DFT results

When SiFCH3* dissociation to CH3* + SiF* on NiSi2(111)-Si is calculated with optB88-vdW//rev-vdW-DF2 (remark: not checked against measurements), the reaction energy (each species adsorbed separately) is -0.09 eV. We ran transition-state theory on r²SCAN+rVV10 on the reaction O-H* + HfCp2Cl2 → O-Hf(C5H5)Cl2* + CpH (HfCp2Cl2 = dichlorobis(cyclopentadienyl)hafnium) at a full inhibitor layer of butanethiol (bound by BuSH + OH* → C4H9S* + H2O; 3.3 per nm²), less one molecule per cell, on OH-terminated amorphous HfO2 (6.7 OH nm⁻²) (1.19 nm² surface unit cell, gas-phase pressure of 10 Pa) (remark: not checked against measurements; from a constrained structure, not a true saddle; one patch of a glass that a learned potential made; with estimated vibrations) and found that its log10 of the net rate per site in s⁻¹, ignoring competing reactions (150 °C) is -7.2, its log10 of the net rate per site in s⁻¹, ignoring competing reactions (250 °C) is -6.3 and its log10 of the net rate per site in s⁻¹, ignoring competing reactions (350 °C) is -5.6.